We ran DFT (PBEsol) on AgLiS (No. 63) and found that its hole mass (harmonic mean over directions) is 1.144 m_e, its shear modulus (Hill average) is 7.83 GPa, its Young's modulus (Hill average) is 21.09 GPa, its Poisson's ratio (Hill average) is 0.347 and its longitudinal speed of sound in a polycrystal is 2.751 km/s.
When β-trisilicon tetranitride is calculated with PBE+D3, the hole mass (harmonic mean over directions) is 1.022 m_e.